Computed values

Q: What does HSE06 ΔSCF on r2SCAN+rVV10 geometries give for a Ti atom (in C4H12O4Ti; bonded to 4 O, and to Cl of the surface) of reacted Ti(OMe)4 (turned into C4H12ClO4Ti (with Cl from the slab, on Si)) on 2×1-reconstructed Si(100) slab with both atoms of every dimer singly Cl-terminated (adsorbed at a surface density of 0.85 × 10¹⁴ per cm²) (remark: its lab check passed, but had no case like this; its calibration, in a metal, may not carry over; other products may be lower; less sure, as electrons probably drifted into a level that the hole pulls down; less sure for a transition metal in a compound)?
A: The Ti 2p3/2 BE (vs. E<sub>vac</sub> of the adsorbate-free surface, one-point calibration to experiment) is 462.90 eV.

Task: estimate the r2SCAN ΔSCF on r2SCAN+rVV10 geometries result for a surface Ti atom (bonded to 5 N, and to F of the adsorbate; 0.1 Å above the adsorbate-free surface's top heavy atom) beside reacted CF (split into C (on N and Ti) and F (on Ti)) on clean (100)-oriented TiN surface (adsorbed at a surface density of 0.86 × 10¹⁴ per cm²) (remark: its lab check passed, but had no case like this; its calibration, in a metal, may not carry over; other products may be lower).
Answer: Ti 2p3/2 binding energy (referenced to the Fermi level, calibrated to one measured line) 455.61 eV

Q: What does r2SCAN ΔSCF on r2SCAN+rVV10 geometries give for a surface Ti atom (bonded to 5 O, and to N of the adsorbate; 1.5 Å below the adsorbate-free surface's top heavy atom) beside intact adsorbed NEt3 on hydroxylated anatase TiO<sub>2</sub>(001) at a terminal OH coverage of 4.7 nm⁻² (adsorbed at a surface density of 0.78 × 10¹⁴ per cm²) (remark: the real surface's full reconstruction is left out; its calibration, in a metal, may not carry over; at best metastable, as a reacted form is lower; less sure for a transition metal in a compound)?
A: The Ti 2p3/2 BE (vs. E<sub>vac</sub> of the adsorbate-free surface, one-point calibration to experiment) is 463.34 eV.

Q: What does LAK ΔSCF on r2SCAN geometries give for a Ti atom (bonded to 1 H at 1.92 Å and 5 N at 2.04 to 2.16 Å; bonded to the added H; 1.9 Å into the electrode from the electrode's outer plane) at interstitial H (3.6 Å into the electrode from the electrode's outer plane) in a stack of amorphous Al<sub>2</sub>O<sub>3</sub> capacitor with TiN(001) electrodes (remark: atoms' shifts narrowly missed their lab check; one small model of the interface; the stack has a lower, rebuilt form)?
A: The Ti 2p3/2 BE (vs. E<sub>F</sub>, calibrated to one measured line) is 454.76 eV and the Ti 2p BE shift vs. the mean BE inside the defect-free electrode is -0.29 eV.

Task: estimate the PBEsol ΔSCF on r2SCAN+rVV10 geometries result for a Ti atom (in C6H18N3Ti; bonded to 3 N, and to 2 Co of the surface) of the adsorbed product of the step Ti(NMe2)4 → Ti(NMe2)3* + NMe2* on bare (0001)-oriented cobalt surface (adsorbed at a surface density of 1.19 × 10¹⁴ per cm²) (remark: its lab check passed, but had no case like this; its calibration, in a metal, may not carry over; the product may have lower forms; less sure for a transition metal in a compound).
Answer: Ti 2p3/2 binding energy (referenced to the Fermi level, calibrated to one measured line) 454.74 eV

Task: estimate the r2SCAN ΔSCF on r2SCAN+rVV10 geometries result for a surface Ti atom (bonded to 8 Si, and to F of the adsorbate; 0.2 Å above the adsorbate-free surface's top heavy atom; one of 2 alike) beside reacted SF4 (split into S (on Si and Ti), 3 × F (on Ti) and F (on Si and Ti)) on pristine (001) facet of C54-type TiSi<sub>2</sub> (adsorbed at a surface density of 0.64 × 10¹⁴ per cm²) (remark: its lab check passed, but had no case like this; the thin slab distorts; the surface is metastable, as it has a lower form; its calibration, in a metal, may not carry over; other products may be lower).
Answer: Ti 2p3/2 binding energy (referenced to the Fermi level, calibrated to one measured line) 454.49 eV

Q: What does r2SCAN ΔSCF on r2SCAN+rVV10 geometries give for a surface Ti atom (bonded to H and 9 Ti, and to O of the adsorbate; 0.2 Å above the adsorbate-free surface's top heavy atom) beside reacted HCOOH (split into CHO2 (on Ti) and H (on Ti)) on bare (0001)-oriented titanium surface (adsorbed at a surface density of 0.84 × 10¹⁴ per cm²) (remark: its lab check passed, but had no case like this; other products may be lower)?
A: The Ti 2p3/2 binding energy (referenced to the Fermi level, calibrated to one measured line) is 454.01 eV, the ΔE<sub>B</sub>(Ti 2p3/2) relative to the substrate line is 0.28 eV, the initial-state contribution to the Ti 2p3/2 core-level shift relative to the substrate peak is 0.50 eV and the final-state component of the Ti 2p3/2 CLS (referenced to the substrate line) is -0.22 eV.

Q: What does PBEsol ΔSCF on r2SCAN+rVV10 geometries give for a Ti atom (in Br4Ti; bonded to 4 Br, and to 4 Mo of the surface) of reacted TiBr4 (split into Br2Ti (on Mo) and 2 × Br (on Mo)) on bare (110)-oriented molybdenum surface (adsorbed at a surface density of 0.89 × 10¹⁴ per cm²) (remark: its lab check passed, but had no case like this; its calibration, in a metal, may not carry over; other products may be lower; less sure for a transition metal in a compound)?
A: The Ti 2p3/2 binding energy (referenced to the Fermi level, calibrated to one measured line) is 454.18 eV.